Computed values

Compound & Symmetry & Functional & Result \\
\hline
Rb$_2$K$_2$SI$_2$ & I4/mmm, #139 & HSE06 & computed direct band gap 2.40 eV; bandgap calculated with spin–orbit coupling (SOC) 2.37 eV; computed smallest direct gap including spin–orbit coupling (SOC) 2.37 eV \\
half-Heusler LiMgAs & - & HSE06 & computed direct band gap 2.50 eV; bandgap calculated with spin–orbit coupling (SOC) 1.85 eV \\
HfGeSe4 & Cmc21 & r2SCAN+rVV10 & computed direct band gap 0.80 eV; bandgap calculated with spin–orbit coupling (SOC) 0.78 eV \\
ZnMnP$_2$O$_7$ & P2$_1$/c, #14 & HSE06 & computed direct band gap 5.07 eV \\
Ba$_{11}$P$_{10}$ & I4/mmm, #139 & HSE06 & computed direct band gap 0.07 eV; bandgap calculated with spin–orbit coupling (SOC) 0.00 eV \\
ordered Zr$_{0.5}$Ti$_{0.5}$I$_3$ & C2/m, #12 & HSE06 & computed direct band gap 1.41 eV; bandgap calculated with spin–orbit coupling (SOC) 1.35 eV \\
C$_{12}$H$_{10}$CoN$_2$O$_6$ & C2/c, #15 & HSE06 & computed direct band gap 3.32 eV \\
Sc(NO3)2(OH)·3H2O & P-1 & HSE06 & computed direct band gap 5.65 eV; bandgap calculated with spin–orbit coupling (SOC) 5.60 eV \\
K$_2$TlLaCl$_6$ & P2$_1$/c, #14 & r2SCAN+rVV10 & computed direct band gap 4.48 eV; bandgap calculated with spin–orbit coupling (SOC) 4.31 eV \\
MgBr$_2$·4H$_2$O & P2$_1$/c, #14 & HSE06 & computed direct band gap 5.89 eV; bandgap calculated with spin–orbit coupling (SOC) 5.78 eV; computed smallest direct gap including spin–orbit coupling (SOC) 5.78 eV \\
Mn$_2$Fe$_3$Ti(PO$_4$)$_6$ & P1, #1 & HSE06 & computed direct band gap 1.23 eV \\
LaVON$_2$ & P1, #1 & HSE06 & computed direct band gap 1.88 eV; bandgap calculated with spin–orbit coupling (SOC) 1.84 eV \\
MoP2O7 & C2 & HSE06 & computed direct band gap 1.99 eV \\
CsGdCl$_4$ & P$\bar{1}$, #2 & HSE06 & computed direct band gap 5.91 eV \\
BaY$_2$O$_4$ & Pnma, #62 & HSE06 & computed direct band gap 4.84 eV; bandgap calculated with spin–orbit coupling (SOC) 4.84 eV \\
KBi(IO$_3$)$_3$(OH) & P$\bar{1}$, #2 & HSE06 & computed direct band gap 4.43 eV; bandgap calculated with spin–orbit coupling (SOC) 4.05 eV; computed smallest direct gap including spin–orbit coupling (SOC) 4.08 eV \\